Simulation summary

At the r²SCAN+rVV10 level, γ-InSe (R3m) with Cd on 3.12% of the In sites (5.3×10²⁰ cm⁻³) (bulk layered crystal, periodic array of neutral dopants, site beside 3 Se and 1 In (in its layer's lower half, along z), at the undoped r2SCAN+rVV10 lattice, site symmetry 3m) (remark: not checked against measurements; another form is close in energy, and other methods may prefer it) shows a c-axis lattice strain upon cell relaxation of -1.136 %, a linear strain transverse to c on releasing the cell constraint of 0.296 %, a linear lattice strain per unit dopant concentration of -3.42 Å3 and a theoretical band gap change due to dopant-induced lattice strain alone of -0.107 eV.